First-principles data

We ran MGGAC on PdTeO₄ [C2/c] (remark: doubtful) and found that its hole mass (harmonic mean over directions) is 5.911 m_e.
When NaLi₂TaO₄ [C2/m] is calculated with r2SCAN (remark: doubtful), the hole mass (harmonic mean over directions) is 1.271 m_e.
When GeSi₁₁ [P4̄m2] is calculated with PBEsol, the hole mass (harmonic mean over directions) is 0.210 m_e, the shear modulus (Hill average) is 60.95 GPa, the Young's modulus (Hill average) is 149.7 GPa, the elastic constant C11 is 181.0 GPa and the elastic constant C12 is 33.77 GPa.
We ran LDA on CsGaSe₂ [C2] (remark: doubtful) and found that its hole mass (harmonic mean over directions) is 0.709 m_e.